Crystal & Space group & System & Method & Remark & Result \\
\hline
SrMgGa & Pnma & - & PET-OMat-S (machine-learned potential) & - & average volume per atom 27.9 Å³ per atom \\
Al₄Si₄Te₃Se & Pm & - & rev-vdW-DF2 & - & harmonic average of the effective mass of holes over crystal directions 0.324 m₀; polycrystalline shear modulus in the Voigt-Reuss-Hill approximation 21.58 GPa; modulus of elasticity (Hill average) 53.16 GPa; largest normal-mode wavenumber at the simulation cell's Brillouin-zone center 474.9 1/cm; mixing enthalpy with respect to R3̄m AlSiTe and R3̄m AlSiSe 4.414 meV atom⁻¹; Poisson's ratio (Voigt–Reuss–Hill average) 0.232 \\
cesium tetraiodocadmate (Cs₂CdI₄) & P2₁/m & Al atom occupying a Cd lattice site, 1 in 4 & PET-OMat-S (machine-learned potential) & - & substitution energy E_sub 0.53 eV \\
BaScCuTe₂Se & Cmc2₁ & - & r²SCAN & - & average volume per atom 28.2 Å³ per atom \\
kesterite copper zinc germanium sulfide & - & P atom occupying a Zn lattice site, 1 in 5 & r²SCAN & - & lattice constant a 5.287 angstrom; cell parameter along the c axis 10.75 angstrom; mean dopant-site bond length (CN = 4) 2.520 angstrom; relative variation of the volume per atom 1.365 % \\
PbF₃ & Fm3̄m & (001) slab, 18.0 Å film & r²SCAN+rVV10+SOC & - & electron affinity 5.88 eV \\
Sc₂Zn & I4/mmm & (100) slab, 9.8 Å film & HISS & - & electron work function 3.39 eV \\
MgZnSe2 & Cm & neutral Mg-on-Zn antisite (site 3 of 3), 24-atom cell, from the pure elements & GGA-PBEsol & doubtful: it relaxed to a cell whose proportions differ from the given one's by over 8% & defect formation energy -1.06 eV \\
lithium arsenide (Li₃As) & P6₃/mmc & (0001) slab, 3.9 Å film & PBEsol+D3(BJ) & - & surface energy σ 0.89 J/m2 \\
Zr₄SnS₈ & R3̄m & neutral Zr interstitial, 26-atom cell & r²SCAN+SOC & - & DOS near EF (about ±0.4 eV) 0.461 states/eV per atom \\
BaMgBi2 & P4/nmm & (100) surface, 9.3 Å film & TASK & - & electron affinity 3.04 eV \\
BaCrS₂ & P4/nmm & (100) slab, 4.5 Å film & HSE & - & largest atomic spin magnetic moment 3.454 μB \\
Ca₃Cu₂ & P4/mbm & Pt atom occupying a Cu lattice site, 1 in 12 & LDA & doubtful: it includes the strain energy of another functional's geometry & substitution energy E_sub -2.15 eV \\
Co2PdNi5 & R3m & - & PET-OMat-S (machine-learned potential) & - & B0 184 GPa \\
Ca₂Ir₂InSn₃ & Cm & neutral Sn antisite on the Ca site (next to 2 In, 3 Ir and 8 Sn), 32-atom cell & GGA-PBEsol & - & DOS near EF (about ±0.4 eV) 0.382 states/eV per atom \\
InNiO₃ & Pnma & (100) slab, 10.6 Å film & MACE-MPA-0 (machine-learned potential) & - & surface energy σ 1.36 J/m2 \\
VCr₅ & Cmmm & - & r²SCAN+rVV10 & - & DOS near EF (about ±0.2 eV) 0.516 states/eV per atom \\
LaZnSi & I4̄m2 & (100) slab, 6.3 Å film & LDA & - & DOS near EF (about ±0.2 eV) 0.854 states/eV per atom \\
Sn3Si8C3 & Cm & neutral Si vacancy (site 3 of 8), 42-atom cell & r²SCAN & - & mean outward displacement of first-shell atoms from the defect site -0.433 angstrom; displacement d_max of the most displaced host atom 1.063 angstrom \\
MnCo₂ & Cmcm & (001) slab, 5.8 Å film & GGA-PBEsol & doubtful & average nearest-neighbor distance ⟨dNN⟩ 2.376 angstrom; separation of the film's two opposite outermost atomic planes 3.861 angstrom; min. internuclear distance 2.367 angstrom \\
La₂PtPd₂ & Immm & - & r²SCAN+rVV10 & - & DOS near EF (about ±0.2 eV) 0.527 states/eV per atom \\
BaSrLa₂Al₄O₁₂ & I4/mmm & - & GGA-PBEsol & - & DOS near EF (about ±0.4 eV) 0.601 states/eV per atom; mixing enthalpy with respect to P4/mmm BaLaAl₂O₆ and P4/mmm SrLaAl₂O₆ 2.566 meV atom⁻¹ \\
Ga₃AlAs₃Sb & R3m & Se atom occupying an As lattice site (site 2 of 3), 1 in 12 & SCAN & - & computed E_LUMO − E_HOMO 0.000 eV \\
Ba₂SrSnTe₄ & Amm2 & - & HSE & - & E_f -1.54 eV/atom \\
MgZrAuAg & F4̄3m & neutral Zr vacancy, 32-atom cell, from the pure elements & GGA-PBEsol & - & defect formation energy 1.85 eV \\
V6IrNi & Pm-3 & Mn substituting for Ni, 1 in 4 & GGA-PBEsol & - & substitution energy E_sub -0.21 eV \\
Y₂C₃N₆ & C2/m & Sn atom occupying an Y lattice site, 1 in 6 & optPBE-vdW & doubtful: it includes the strain energy of another functional's geometry & substitution energy E_sub 6.64 eV \\
Ti2RhN & R-3m & (11-20) surface, 8.7 Å film & HISS & - & electron work function 3.52 eV \\
TiTaNbIr & F4̄3m & neutral Ta vacancy, 32-atom cell & HSE & - & DOS near EF (about ±0.4 eV) 0.686 states/eV per atom \\
NbRu₃Ge₂ & P4/mmm & - & GGA-PBEsol & without LO-TO splitting & maximum zone-center phonon frequency (no LO-TO splitting) 259 1/cm \\
Zr₃N & R3̄c & neutral B interstitial, 32-atom cell, N-rich & rev-vdW-DF2 & doubtful: it includes the strain energy of another functional's geometry & defect formation energy -0.67 eV \\
Zr4TiZn & P4/mmm & (101) surface, 9.0 Å film & GAM & - & DOS near EF (about ±0.2 eV) 1.490 states/eV per atom \\